Calculated properties

With r²SCAN+rVV10, we obtain for a parallel-plate capacitor of wurtzite-type Al0.67Sc0.33N(0001) with both Mo(110) plates grounded (8 cation planes thick, ordered alloy with zigzag chains of the rarer cation, bcc Mo strained to fit the film, abrupt single-domain model, polarized from bottom to top, with one N vacancy in the layer of cation plane 4 from the bottom, one per 83 Å², neutral cell) (remark: not checked against measurements) a distance from the removed atom's site to the nearest scandium after ionic relaxation of 2.08 Å and a distance from the removed atom's site to the nearest aluminum after ionic relaxation of 1.93 Å.